Calculated properties

In experiments on V3Si (Pm-3n), the formation enthalpy is -36.9 kcal/mol (298 K). With PET-OMAD-S (machine-learned potential), we obtain for cubic V₃Si a formation energy of -0.5 eV per atom. Experimentally, Sc2O3 (Ia-3) has a formation enthalpy of -1918.8 kJ/mol (298 K). Calculations on Sc2O3 (P-3m1) with DFT-PBEsol yield a formation energy of -3.6 eV per atom. Calculations on ordered Mg₀.₅Hg₀.₅Se (P3m1) with PET-MAD-S 1.6 (machine-learned potential) yield a formation energy of -0.9 eV per atom. With DFT-r2SCAN, we obtain for Mo3Ag (Pm-3m) a formation energy of 0.4 eV per atom. Calculations on ordered Mo₀.₅W₀.₅Si₂ (Cmmm) with DFT-r2SCAN yield a formation energy of -0.4 eV per atom. With DFT (LDA), we obtain for Al₂GaN₃ (I-4m2) a formation energy of -1.4 eV per atom. With AM05, we obtain for AlNiRuNb (P4mm) a formation energy of -0.4 eV per atom. Calculations on B2 OsTi with DFT (LDA) yield a formation energy of -0.7 eV per atom.